DFT results

Crystal; Space group; Method; Formation energy [eV per atom]
MoCo3Si5; P3m1, no. 156; r2SCAN; -0.36